DFT results

HSE06 predicts that the (10-1) surface of MgHgS2 (Cm) (ending in S over MgHgS, from the bulk band edges) has an electron affinity χ of 4.67 eV.